DFT results

1. ScHfMn₄ (F4̄3m, #216), point defect Fe_Mn, substituted fraction x = 1/16: PBEsol electronic density of states near the Fermi level (within about 0.4 eV) 1.173 states/eV per atom, total spin moment m_s of the cell 8.191 Bohr magnetons, maximum local spin moment 1.393 Bohr magnetons
2. NbCrS5 (P21/m): rVV10 electronic density of states near the Fermi level (within about 0.4 eV) 0.307 states/eV per atom, spin polarization P close to the Fermi level 61.45 %, maximum local spin moment 2.477 Bohr magnetons
3. CaPt₆B₂ (P3̄1m, #162): HSE06 electronic density of states near the Fermi level (within about 0.4 eV) 0.233 states/eV per atom
4. MgLaGa₂Al (I4̄m2, #119): optB86b-vdW electronic density of states near the Fermi level (within about 0.4 eV) 0.445 states/eV per atom
5. MnPd₁₂Sb₃ (P4/mmm, #123), point defect v_Pd⁰ (site 4 of 5), 32-atom supercell: r2SCAN electronic density of states near the Fermi level (within about 0.4 eV) 0.402 states/eV per atom, spin polarization P close to the Fermi level -3.87 %, total spin moment m_s of the cell 9.831 Bohr magnetons, maximum local spin moment 4.224 Bohr magnetons
6. Zr₂PtSi₂ (P4/mbm, #127): r2SCAN electronic density of states near the Fermi level (within about 0.4 eV) 0.404 states/eV per atom
7. spinel mercury chromite, point defect In_Hg, substituted fraction x = 1/4: PBEsol (remark: doubtful: the moment doesn't fit the electron count, so bands are partly filled on this k-mesh) electronic density of states near the Fermi level (within about 0.4 eV) 0.191 states/eV per atom, spin polarization P close to the Fermi level 23.16 %, total spin moment m_s of the cell 23.94 Bohr magnetons, maximum local spin moment 2.854 Bohr magnetons
8. Fe₄Pd₂Pt₃ (Fmm2, #42): HSE06 electronic density of states near the Fermi level (within about 0.4 eV) 0.335 states/eV per atom, spin polarization P close to the Fermi level -34.36 %